Simulation summary

ωB97M-V//r²SCAN+rVV10 gives the reaction O-H* + O-MoO2Cl* → (O)2MoO2* + HCl (later ligand exchange; following O-H* + MoO2Cl2 → O-MoO2Cl* + HCl; the grafted Mo is bonded to one O of the surface) on Si(100)-(2×1), OH + H on every dimer, non-alternating (all OH on the same side of the dimer row) (1.18 nm² supercell) (remark: r2SCAN+rVV10 missed its lab check on barriers) an activation barrier of 0.94 eV and a ΔE‡_rev (adsorbed products) of 0.46 eV.

RPBE//r²SCAN+rVV10 predicts that the etch step (*O)3SiF + PF3(g) → (*O)2SiF2 + *OPF2 (PF3 breaking the Si-O back bond) on hydroxylated (101) face of α-cristobalite (SiO2) bearing 4.9 Q³ silanols per nm² (cell area 1.63 nm²) (remark: r2SCAN+rVV10 missed its lab check on barriers) has an activation energy from the adsorbed state of 2.35 eV, a transition-state energy relative to the separated reactants of 2.49 eV, a reverse activation barrier of 0.93 eV and a ΔE‡_overall (maximum of E_j − E_i with state j after state i) of 2.49 eV.